DFT results

r²SCAN+rVV10 run on GaN, layered hexagonal, buckling suppressed by constraint, Y dopant on 33.3% of cation sites, on a wurtzite-phase (0001) template at +1% epitaxial strain, single quasirandom Ga₃₂Y₁₆N₄₈ supercell finished: mean Bader net atomic charge on gallium = 1.62 e, mean Bader net atomic charge on yttrium = 1.98 e, mean Bader net atomic charge on nitrogen = -1.74 e
ωB97M-V without VV10//ωB97X-D3(BJ) run on gaseous MoCp(NO), name: (cyclopentadienyl)(nitrosyl)molybdenum (remark: not checked against measurements; a ground state's spin is unsure; spin-contaminated) finished: static isotropic electronic polarizability α_iso = 16.9 Å^3
ωB97M(2)//PBE0-D3(BJ) run on gas-phase reaction CH3NCHC(CH2)OH → CH2CCHNCH2 + H2O (remark: the same calculation in ωB97M-V missed its lab check on main-group barriers) finished: activation enthalpy at 298 K (one step) = 351.1 kJ/mol
r2SCAN run on amorphous InGaZnO4 (cooled at 270 K/ps), Zn atom (bonded to 4 O at 1.90 to 2.08 Å), defect-free, quenched sample 6 (remark: such values missed their lab check; a learned potential made the glass; the sign means little, as η is near 1) finished: QCC C_Q for Zn-67 = 28.4 MHz, asymmetry ηQ of the quadrupole coupling tensor = 0.94
ωB97M-V//ωB97X-D3(BJ) run on gas-phase release of a singly charged chlorine cation from TeO₂Cl₂⁺ to form TeO₂Cl (remark: not checked against measurements) finished: reaction energy for dissociation at 0 K = 4.13 eV
HISS run on an O vacancy near the interface of amorphous HfO2 on monolayer WSe2, 3.5 Å into the amorphous HfO2 from interface 2, at a site bonded to 4 Hf (remark: one site in one model; a metastable level in HSE06; not converged with the cell's size; the same calculation in HSE06 missed its lab check) finished: +1/0 transition energy above the valence-band top of single-layer WSe₂ = 1.81 eV
r2SCAN run on α2-ZnAu₃, structure relaxed with r2SCAN, axes chosen so that a > b > c finished: average Fermi velocity = 9.71 ×10⁵ m/s
r2SCAN run on 4H-SiC (P6₃mc), substitutional P impurity at the C site paired with a native C interstitial (P_C–Cᵢ), 4H polytype, charge +1, C1 symmetry, local vibrational mode: the highest of 2, mainly a stretch of C-C finished: harmonic isotopic shift Δν relative to ¹²C on ¹³C labeling of the defect's C atom = -24.9 cm^-1, ¹²C→¹³C isotope shift of the harmonic frequency for one C atom 1.48 Å from the defect's C = -17.1 cm^-1
rev-vdW-DF2 run on H adatom on Ru(0001) precovered with 1.3 C₆H₆ per nm², cell cross-section 1.59 nm^2 (remark: this method missed its lab check on clean surfaces) finished: formation energy w.r.t. H₂ gas = -0.63 eV
r²SCAN+rVV10 run on (Ga, Cl) co-doped anatase TiO₂ (1 Ga_Ti + 1 Cl_O in 16 f.u.), lowest-energy configuration found, zero stress, space group P1, axes of the ideal anatase cell with a ≤ b (remark: not checked against measurements; the cell is polar, so this may be a frozen ferroelectric's response; includes local shifts around the defects) finished: formal-charge ionic polarization = 3.8 μC cm⁻²
rev-vdW-DF2 run on substitutional W on the Si site 3.1 Å below the Ni-terminated δ-Ni₂Si(100) surface, c > a > b cell setting finished: Δz of W from the topmost clean-surface atoms (positive outward) = -2.96 angstrom, Δr(W) relative to the lattice site = 0.12 angstrom, nearest W–Ni separation = 2.39 angstrom, Bader net atomic charge Q(W) = 0.74 e, greatest distance moved by a host atom = 0.13 angstrom
LAK on r²SCAN geometries run on a-In-Ga-O (cation ratio In:Ga = 2:1), O atom (bonded to 3 In and 1 Ga; 2.16 Å from the defect) at interstitial H (charge -1; as H on metal; nearest metals In at 1.8 Å, In at 2.2 Å, Ga at 2.3 Å, In at 2.6 Å and Ga at 3.5 Å) (remark: such values missed their lab check; a learned potential made the glass; usually not the lowest form at this charge) finished: ¹⁷O quadrupole coupling C_Q (eQV_zz/h) = -2.25 MHz
LDA run on HfO₂:Ba (Pca2₁, 3.12% cation-site substitution, 1.56% of O sites vacant for charge balance), (001) layer under equibiaxial strain of -1%, one Hf₃₁BaO₆₃ special quasi-random cell, domain-wall-free polarization reversal through the tetragonal phase (remark: the same calculation in r2SCAN+rVV10 missed its lab check; real films switch at far lower fields) finished: forward intrinsic coercive field (maximum-slope estimate from the switching path) = 16.7 MV/cm, intrinsic switching field from the maximum slope of the energy path, backward = 9.2 MV/cm
r²SCAN+rVV10 run on a free-standing (001) film of 2 cation layers cut from antipolar orthorhombic (Pbca) ZrO2, indexed on a 10.1 × 5.3 × 5.1 Å cell, bare (remark: not checked against measurements; the film left that phase as it relaxed, and what it became depends on the search) finished: vertical distance from cation layer 1 to cation layer 2, counted from the surface and averaged over the upper and lower faces = 2.757 angstrom
LAK on r²SCAN geometries run on a-In-Zn-O (cation ratio In:Zn = 1:3), O atom (bonded to 2 In and 2 Zn; 3.97 Å from the defect) at interstitial H (charge -1; as a hydroxyl; nearest metals Zn at 2.4 Å, In at 2.5 Å, Zn at 2.6 Å, In at 2.6 Å and Zn at 2.8 Å) (remark: such values missed their lab check; a learned potential made the glass; metals trap two of the electrons, and in HSE06 such forms are almost never as stable as charge +1; includes a lasting rearrangement of the glass) finished: ¹⁷O quadrupole coupling C_Q (eQV_zz/h) = 2.79 MHz
r²SCAN+rVV10 run on amorphous SiO₂ with 4.1 OH/nm², reaction O-H* + CCTBA → O-Co2(CO)6(C6H10·H)* (CCTBA = dicobalt hexacarbonyl tert-butylacetylene), simulation cell cross-section 1.45 nm² (remark: one patch of a glass that a learned potential made; the reference surface relaxed to a lower form; the slab has a lower form) finished: net Bader charge of the reacting O atom at the TS = -1.54 e, net Bader charge of the reacting H atom at the TS = 0.14 e, net Bader charge of the reacting C atom at the TS = -0.27 e, net Bader charge of the reacting Co atom at the TS = 0.77 e
HSE06 on r²SCAN geometries run on InP (F-43m) with Se on 6.25% of the P sites (1.2×10²¹ cm⁻³), periodic array of neutral dopants, at the undoped r2SCAN+rVV10 lattice, no spin-orbit coupling (remark: not checked against measurements) finished: rms electron–defect scattering matrix element of the dopant multiplied by supercell volume Ω, for q = 1.07 Å⁻¹ at 0.81 eV from the conduction band edge = 47 eV Å³
r²SCAN-D4//ωB97X-D3(BJ) run on the gas-phase ion-pair formation e⁻ + Rh(C5Me5)(CO) → Rh(CO)⁻ + C5Me5⁺ + e⁻ (remark: not checked against measurements; a ground state's spin is unsure) finished: 0 K thermochemical threshold energy = 8.19 eV
HSE06 run on monoclinic HfO₂, substitutional B impurity at the Hf site (B_Hf), charge 0, spin 1/2, about C1 symmetry, nucleus: Hf with 7 O at 2.03 to 2.23 Å, 2.23 Å from the atom with the most spin (remark: the isotropic part lacks core polarization) finished: ¹⁷⁷Hf isotropic hyperfine parameter a_iso = -10.8 MHz, axial part (A∥ − A_iso)/2 of the ¹⁷⁷Hf hyperfine tensor = -0.71 MHz
LDA on r²SCAN+rVV10 geometries run on Y in place of Hf paired with a vacancy of O at the 180° domain wall on (110) in polar orthorhombic (Pca21) Hf0.5Zr0.5O2, with the tetragonal pattern reversed and the polar layers in register, cations ordered in planes that alternate along c, charge +1, defect at (0, 0, 0) and (0.25, -0.25, -0.25) of the non-polar parent's cell, 3-fold O site, one defect per 74 Å² of wall, wall moving with oxygen crossing the cation plane (remark: not checked against measurements; the defect changes its form as the wall passes; a layer can be half reversed, so the wall's places are only nominal; the wall slides freely from some places; depends on the cell's width; uncorrected for its images' field, which can attract the wall) finished: Ea for domain-wall motion past the defect (overall, easy direction) = 1.072 eV, overall energy barrier for the domain wall to pass the defect, harder direction = 1.304 eV
RPBE//rev-vdW-DF2 run on adlayer of TaCp on Al-terminated Al3Ta(110), cell cross-section 1.86 nm^2 (remark: not checked against measurements; lies above a mixture of thinner and denser layers in rev-vdW-DF2) finished: average formation energy per adsorbate with respect to solid Ta, CH₄ gas and H₂ gas, 1.6 adsorbates/nm² = 5.90 eV, average formation energy per adsorbate with respect to solid Ta, CH₄ gas and H₂ gas, 2.2 adsorbates/nm² = 6.03 eV
r2SCAN run on Ir-Al compound IrAl (Pm3̄m), free-standing [111] NW (diameter 0.96 nm), Al₁₄Ir₁₄ per period, 28 atoms in total finished: fractional coordination loss 1 − ⟨Z⟩/Z_bulk of the ideal cut (neighbors within 3.11 Å) = 27 %, share of atoms with fewer nearest neighbours than in the bulk (ideal cut) = 71 %
scalar-relativistic MP2 run on an isolated pair of neutral Si and S atoms, lowest electronic state found, head-on collision, by centre-of-mass energy (remark: not checked against measurements) finished: turning-point distance for a collision energy of 1 eV = 1.462 angstrom, turning-point distance for a collision energy of 3 eV = 1.422 angstrom, turning-point distance for a collision energy of 10 eV = 1.320 angstrom, turning-point distance for a collision energy of 30 eV = 1.151 angstrom, turning-point distance for a collision energy of 100 eV = 0.874 angstrom, turning-point distance for a collision energy of 300 eV = 0.624 angstrom
HSE06 ΔSCF on r²SCAN+rVV10 geometries run on H–Si(100)(2×1) with one Si–H bond per dimer atom, F atom (in C5H3F6O2; bonded to C; one of 6 alike) of reacted hexafluoroacetylacetone (enol) (turned into C5H3F6O2 (with H from the slab, on Si)), surface concentration Γ = 0.85 nm⁻² (remark: its lab check passed, but had no case like this; other products may be lower) finished: fluorine 1s ionisation energy referred to the adsorbate-free surface's vacuum level after calibration against a single measured line = 692.79 eV
ωB97M-V//PBE0-D3(BJ) run on gas-phase reaction Ta(OEt)5 + H2O → Ta(OH)(OEt)4 + EtOH (remark: not checked against measurements) finished: enthalpy change of the reaction at 298 K = 12.0 kJ/mol, reaction Gibbs free energy at 298 K and 1 bar = 4 kJ/mol, reaction Gibbs free energy at 500 K and 1 bar = -3 kJ/mol, reaction Gibbs free energy at 700 K and 1 bar = -11 kJ/mol
HSE06 run on an O vacancy holding one H in amorphous In-Ga-Zn oxide (In:Ga:Zn = 1:2:1), mean over 3 sites with 1 In + 2 Ga + 1 Zn around the site, Fermi level at the conduction band minimum, against ½O2 and ½H2 (remark: a learned potential made the glass; not checked against measurements; some of its traps are shallow in r2SCAN, and may ionise in a larger cell) finished: defect formation energy E^f[X^q] for q = -1 = 4.73 eV
ωB97M-V/SMD//B3LYP-D4 run on Si–O bond-breaking step in the wet etching of SiO₂ (modeled by the SiF₃-OSiH₃ cluster) by aqueous HF with HCl, reactants plus 3 explicit H2O, preformed etchant complex conc. 1 M, associative mechanism (remark: this method missed its lab check) finished: electronic energy ΔE of the prereaction complex referenced to the free reactants = -31.4 kJ/mol, electronic energy ΔE of transition state 1 (hydrogen transfer and Si–F bond formation) referenced to the free reactants = -27.8 kJ/mol, electronic energy ΔE of the first intermediate (an adduct) with the separated reactants as zero = -57.6 kJ/mol, electronic energy of TS2 (H transfer) relative to the separated reactants = -29.4 kJ/mol, ΔE_elec of INT2 (adduct) vs. separated reactants = -35.8 kJ/mol, E_elec of the Si–O bond-forming transition state TS3 relative to the sum of the isolated reactant energies = -35.3 kJ/mol
ωB97M(2)//PBE0-D3(BJ) run on gas-phase reaction W(O)H4 → W(O)H3 + H (remark: not checked against measurements) finished: enthalpy of bond dissociation at 298 K = 272.8 kJ/mol
rev-vdW-DF2//r²SCAN+rVV10 run on initially clean (100) surface of TiN after 2.8 N per nm² have each been replaced by 2 O, reaction N(surface) + O2(g) → 2 O(surface) + 1/2 N2(g), 0.71 nm^2 surface supercell (remark: not checked against measurements; a rebuilt layer, which a real surface needn't reach) finished: avg. reaction energy, zero to current coverage = -5.38 eV
harmonic transition-state theory on rev-vdW-DF2 run on the reaction AlH(CH3)2Br* → AlH(CH3)2* + Br* on Al-terminated Al3Ti(110) (remark: this method missed its lab check on barriers) finished: log10 of the forward rate constant in s⁻¹ at 200 °C = 11.2, log10 of the forward rate constant in s⁻¹ at 300 °C = 11.5, log10 of the forward rate constant in s⁻¹ at 400 °C = 11.7, log10 kb (s⁻¹ per site, unit coverages) at 300 °C = 11.6
r2SCAN run on defect complex of an oxygen vacancy and an added chlorine atom near the a-HfO₂/a-In₂O₃ heterointerface, 2.4 Å into the a-In₂O₃ from interface 1 (remark: one site in one model; a lower structure may be missing; not checked against measurements) finished: energy gain on capture of a free Cl atom (positive if bound), Fermi level at the a-In₂O₃ valence band maximum = 0.08 eV, detachment energy of chlorine as a free atom when the Fermi level lies at midgap of amorphous In₂O₃ = 0.64 eV, dissociation energy for release of a free Cl atom, EF = E_CBM of a-In₂O₃ = 1.20 eV
ωB97M-V/C-PCM//B3LYP-D4 run on Ge-Si bond oxidation in an aqueous medium with HO₂⁻ as the oxidant (SiGe represented by a Ge(SiH₃)(OH)₂-SiH₃ cluster), alternative path (not the lowest found) via multi-step oxidation, 2 extra explicit waters, 1 M etchant (remark: this method missed its lab check; rough, as a constrained structure stands in for a saddle; ωB97M-V's barriers for Ge and SiGe are far above those from measured etch rates) finished: Gibbs energy of activation at 25 °C taken as the largest increase from the reactants or any preceding minimum = 66.7 kJ/mol